## hexagonal GdCuGe (11-20) in #194, 8.4 Å thin film
DFT (PBEsol) results
surface energy per unit area: 1.62 J m⁻²

## orthorhombic ordered Hf0.6Ti0.4C (010) in #71, 9.0 Å thin film
r2SCAN meta-GGA results
surface energy per unit area: 1.81 J m⁻²

## tetragonal In2Ga2BAs5 (100) in #119, 7.9 Å thin film
optB88-vdW results
remark: doubtful: it includes the strain energy of another functional's geometry
surface energy per unit area: 0.58 J m⁻²

## TlMnCl3 in Pnma, (001) surface, 21.7 Å film
HSE06 hybrid DFT results
surface energy per unit area: 0.10 J m⁻²

## rhombohedral Pd2CuSn4 (10-11) in #166, 7.4 Å thin film
DFT (PBEsol) results
surface energy per unit area: 0.79 J m⁻²

## NaH in Fm-3m, (001) surface, 14.3 Å film
r²SCAN+D3(BJ) results
remark: doubtful: it includes the strain energy of another functional's geometry
surface energy per unit area: 0.36 J m⁻²

## tetragonal TiFe2Al5 (100) in #139, 9.8 Å thin film
r²SCAN+rVV10 results
remark: doubtful: it includes the strain energy of another functional's geometry
surface energy per unit area: 2.00 J m⁻²

## RuP3 in P-1, (001) surface, 18.1 Å film
r²SCAN+D3(BJ) results
surface energy per unit area: 2.24 J m⁻²